First-principles data

Crystal	Space group	Method	Result
Mo<sub>12</sub>PtSi<sub>3</sub>	Pmmm	r²SCAN	Im ε<sub>inter</sub> at ħω = 3 eV 24; Im ε<sub>inter</sub> at ħω = 5 eV 13
rock-salt MnTe	Fm-3m	r2SCAN+rVV10	electron effective mass m* 0.29 m_0
La<sub>2</sub>Pd<sub>15</sub>Ag<sub>2</sub>	R-3m	r²SCAN	plasma frequency 3.09 eV; Fermi velocity v<sub>F</sub> (rms) 2.47 ×10⁵ m/s; resistivity–mean free path product (ρλ) 15.4 ×10⁻¹⁶ Ω m²; lowest free-carrier plasma energy 3.08 eV; maximum plasma energy ħω_p 3.11 eV; best-axis ρλ 15.3 ×10⁻¹⁶ Ω m²
Ti<sub>2</sub>TaSe<sub>6</sub>	C2/m	r2SCAN+rVV10	stiffness matrix element C<sub>46</sub> 20.4 GPa